Calculations on Ga$_6$BSi$_2$ [P-62m, No. 189] with revPBE (remark: doubtful: it includes the strain energy of another functional's geometry) yield a ΔH$_f$ of 0.34 eV/atom.